First-principles data

HSE06+BSE run on Al₃BN₄ (No. 215), +1% (110) biaxial strain finished: index of refraction n at a wavelength of 589 nm accounting for electron-hole attraction = 2.229
DFT-HSE06 run on ordered Mg₀.₅Cd₀.₅S (No. 115) finished: calculated smallest direct gap = 3.178 eV
DFT-PBEsol run on cesium zinc arsenide CsZnAs (No. 129) finished: c44 = 12.59 GPa, Poisson's ratio (Voigt–Reuss–Hill average) = 0.190, shear sound speed (polycrystalline) = 1.690 km s⁻¹, elastic-constant Debye temperature TD = 184.4 K
DFT-r2SCAN run on Ti₂RhPtGa₂ intermetallic (No. 187) finished: c-axis resistivity scaling figure of merit (ρ0λ) = 5.302 10⁻¹⁶ Ω m²
DFT-r2SCAN run on PbCs₂Se₂O₈ (No. 166) (remark: doubtful: two programs disagree under PBEsol) finished: electron effective mass m* = 0.62 m_e
SevenNet-l3i5 (machine-learned potential) run on zinc zirconium oxide Zn₂ZrO₄ (No. 55) finished: Voigt–Reuss–Hill shear modulus = 54.73 GPa, isotropic Young's modulus in the Voigt–Reuss–Hill (VRH) scheme = 146.3 GPa, Poisson's ratio (Voigt–Reuss–Hill average) = 0.336, longitudinal sound velocity vl (polycrystalline) = 6.359 km s⁻¹, shear sound speed (polycrystalline) = 3.157 km s⁻¹, elastic-constant Debye temperature TD = 456.3 K
vdW-DF2 run on Ba₂NH (No. 164) finished: calculated E_gap = 1.72 eV
DFT-HSE06 run on AgCuAl₂ intermetallic (No. 119) (remark: doubtful: it includes the strain energy of another functional's geometry) finished: formation enthalpy = -0.03 eV per atom
PET-OMAD-S (machine-learned potential) run on MoZn₂Al intermetallic (No. 123) finished: bulk elastic modulus = 142 GPa
PET-OMat-S (machine-learned potential) run on AlB2-type ScB₂ (No. 191), +0.8% (0001) biaxial strain (remark: without LO-TO splitting) finished: maximum zone-center phonon frequency (no LO-TO splitting) = 737 cm⁻¹
DFT-HSE06 run on zinc-blende AlP (remark: doubtful: it includes the strain energy of another functional's geometry) finished: formation enthalpy = -0.74 eV per atom [lab value: formation enthalpy -166.5 kJ/mol, or -0.8628 eV/atom (single crystal, 298 K)]
AM05 run on potassium magnesium antimonide KMg₄Sb₃ (No. 123) finished: c13 = 9.14 GPa, c33 = 35.45 GPa, c44 = 1.86 GPa, Poisson's ratio (Voigt–Reuss–Hill average) = 0.340
DFT-HSE06 run on GaAl₄As₃Bi₂ (No. 160) (remark: doubtful: it includes the strain energy of another functional's geometry) finished: formation enthalpy = -0.31 eV per atom
DFT-PBEsol run on titanium nickel silicide TiNiSi₄ (No. 166) finished: DOS within ~0.2 eV of EF = 0.353 states/eV per atom, Voigt–Reuss–Hill shear modulus = 80.26 GPa, isotropic Young's modulus in the Voigt–Reuss–Hill (VRH) scheme = 202.7 GPa, c11 = 229.0 GPa, c12 = 113.2 GPa, c13 = 74.36 GPa
PET-OMAD-S (machine-learned potential) run on La₆P₂SeS₃ (No. 5) finished: Voigt–Reuss–Hill shear modulus = 26.12 GPa, isotropic Young's modulus in the Voigt–Reuss–Hill (VRH) scheme = 70.06 GPa, highest Γ-point phonon frequency of the simulation cell = 259.4 cm⁻¹, ΔH_mix relative to La₃PSe₂ (Immm) and La₃PS₂ (Immm) = 0.696 meV per atom, Poisson's ratio (Voigt–Reuss–Hill average) = 0.341, longitudinal sound velocity vl (polycrystalline) = 4.349 km s⁻¹
DFT-HSE06 run on ZrAg₄Te₃S (No. 8) finished: mean first-shell distance at the Zr site = 2.415 angstrom
DFT-PBEsol run on barium tin oxide Ba₂Sn₃O₈ (No. 12) finished: formation enthalpy = -2.15 eV per atom
DFT-PBEsol run on Ba2MgAl2As4 (C2/m) finished: formation enthalpy = -0.83 eV per atom
evGW0@r2SCAN run on ZnBaOSe (No. 186) finished: calculated smallest direct gap = 3.608 eV
DFT-r2SCAN run on B₅N₃As₂ (No. 38) finished: DOS within ~0.4 eV of EF = 0.123 states/eV per atom, highest Γ-point phonon frequency of the simulation cell = 1430 cm⁻¹
DFT-HSE06 run on ZrAuAl intermetallic (No. 194) finished: V/N = 18.4 Å3/atom
HSE06+D3(BJ) run on SnGe₂As₃ (No. 8) finished: calculated E_gap = 0.74 eV
SG4 run on hafnium tantalum germanide HfTaGe₄ (No. 12) finished: DOS within ~0.2 eV of EF = 0.443 states/eV per atom
DFT-HSE06 run on BaAuIn3 (I4mm) finished: formation enthalpy = -0.55 eV per atom